gas-phase EI fragmentation RuO$_{2}$H$_{2}$ + e⁻ → [RuO$_{2}$H]⁺ (rearrangement ion) + H + 2e⁻ by r2SCAN-D4//ωB97X-D3(BJ) (remark: not checked against measurements) -> thermochemical reaction threshold ΔE(0 K) 12.13 eV
ion-pair production in the gas phase (e + ZnF(NH$_{2}$) → Zn(NH$_{2}$)⁺ + F⁻ + e) by r2SCAN-D4//ωB97X-D3(BJ) (remark: not checked against measurements) -> thermochemical reaction threshold ΔE(0 K) 10.20 eV